Task: estimate the r2SCAN result for Fe7GaAl4 [P-3m1].
Answer: net magnetization 1.40 Bohr magnetons per atom

Q: What does r2SCANh+SOC give for Nb₄Ir₄Ga₂BiSb [I4̄] (+4.5% shear strain between [110] and [001])?
A: The theoretical bandgap energy is 1.09 eV.

Task: estimate the B1WC result for SrMg₃PbN₄ [P1] (P1 order with 46% unlike pairs) (remark: doubtful: a label or description may not fit the structure that was computed).
Answer: theoretical bandgap energy 1.38 eV

Q: What does LDA give for Pb₂FeNbO₆ [Fm3̄m] (remark: not the ground state)?
A: The net magnetization is 0.45 Bohr magnetons per atom.

Q: What does HSE06 give for TaMoCo₈Al₂ [P3m1]?
A: The mean density of states in a window of roughly ±0.4 eV centred on E_F is 0.359 states/eV per atom, the spin polarization near E_F is 2.24 % and the maximum site-projected spin moment is 2.125 Bohr magnetons.

Task: estimate the PBEsol+SOC result for MgReS₄ [Cmmm].
Answer: mean density of states in a window of roughly ±0.2 eV centred on E_F 0.626 states/eV per atom, maximum site-projected spin moment 0.576 Bohr magnetons and largest orbital moment magnitude on any atom 0.069 Bohr magnetons

Task: estimate the rMS-RPBEl result for Ti₃Co₂Cu [P4/mmm] (+0.75% shear strain between [001] and [100]).
Answer: theoretical bandgap energy 0.00 eV

Task: estimate the RPA@r2SCAN result for Mg2NiCu [Fm-3m].
Answer: formation energy per atom -0.10 eV per atom